Q: What does r2SCAN+rVV10 give for the reaction O-H* + Hf(OiPr)4 → O-Hf(OiPr)3* + iPrOH (Hf(OiPr)4 = tetraisopropoxohafnium) at a full inhibitor layer of (dimethylamino)trimethylsilane (bound by SiMe3(NMe2) + H* → SiC3H9* + C2H7N; 2.5 per nm²), less one molecule per cell, on amorphous HfO2 with 6.7 OH per nm² (1.19 nm² cell) (remark: not checked against measurements; one patch of a glass that a learned potential made)?
A: The apparent activation energy relative to the separated reactants is -1.19 eV, the activation barrier from the adsorbed state is 0.04 eV, the inhibitor-induced shift in transition-state energy (inhibited minus uninhibited surface, each at its best site) is 1.49 eV, the reaction energy from the separated reactants to the adsorbed products is -1.37 eV and the reaction energy from the separated reactants to the separated products is -0.78 eV.